gaseous CrMe, name: methylchromium by ωB97X-D3(BJ) -> Cr–C distance 2.063 Å